Calculated properties

Calculations on Mn2NiZnN (space group No. 123) with DFT-r2SCAN yield an electric field gradient Vzz at Mn of -8.87 ×10²¹ V/m², an EFG asymmetry parameter η at the Mn site of 0.08, an absolute value of eQV_zz/h at the manganese nucleus of 70.7 MHz, a highest ν_NQR(Mn) of 21.2 MHz, an electric field gradient Vzz at Ni of -0.37 ×10²¹ V/m² and an EFG asymmetry parameter η at the Ni site of 0.65.